Simulation summary

| Crystal | Symmetry | Functional | Energy of formation [eV/atom] |
|---|---|---|---|
| Mg$_4$TaPd$_{15}$ | P4/mmm, No. 123 | r2SCAN | -0.49 |
| La$_5$Ga$_2$Al | I4/mcm, No. 140 | r2SCAN | -0.47 |
| Pd$_8$Si$_2$S | C2/m, No. 12 | r2SCAN | -0.48 |
| Y$_2$ScAl$_3$ | P4/mmm, No. 123 | r2SCAN | -0.45 |
| Sc$_4$BS$_3$ | Cmmm, No. 65 | r2SCAN | -1.79 |
| CsHg$_2$ | Imma, No. 74 | r2SCAN | -0.29 |
| PbMnPuO$_5$ | C2/c, No. 15 | r2SCAN+U | -2.23 |
| Sb$_3$SeI$_7$ | P3m1, No. 156 | r2SCAN+rVV10 | -0.35 |
| Rb$_4$CaPu$_3$O$_{12}$ | Im$\bar{3}$m, No. 229 | r2SCAN | -2.64 |
| Sr$_5$InGa$_2$ | I4/mcm, No. 140 | r2SCAN | -0.43 |
| Pt2AuGe4 | R-3m | r2SCAN | -0.23 |
| Cr | Pm$\bar{3}$n, No. 223 | r2SCAN | 0.35 |
| CsRbUSe$_3$ | C2/c, No. 15 | r2SCAN+rVV10 | -1.48 |
| Hf$_5$RuRh$_4$ | P4/mmm, No. 123 | r2SCAN | -0.87 |
| Ca$_6$Si$_2$NH | P2$_1$/c, No. 14 | r2SCAN | -0.73 |
| HfPt$_2$Cu | Pmmn, No. 59 | r2SCAN | -0.92 |
| Ca$_2$MgCu$_2$ | Immm, No. 71 | r2SCAN | -0.10 |
| LaGd$_2$Mg$_3$Pd$_2$Au | Amm2, No. 38 | r2SCAN | -0.66 |
| BaRh$_4$Sb$_2$O$_{12}$ | I4/m, No. 87 | r2SCAN | -1.47 |
| RbRhAs | P4/nmm, No. 129 | r2SCAN+rVV10 | -0.58 |
| Ag$_5$ZnGa$_8$ | I$\bar{4}$, No. 82 | r2SCAN | 0.09 |
| La$_2$NiRhB$_2$N$_2$ | P$\bar{4}$m2, No. 115 | r2SCAN | -1.16 |
| Rb$_2$AlPu$_3$O$_{12}$ | C2/m, No. 12 | r2SCAN+U | -2.53 |
| TiTa$_3$Mn$_4$ | P4/mmm, No. 123 | r2SCAN | -0.12 |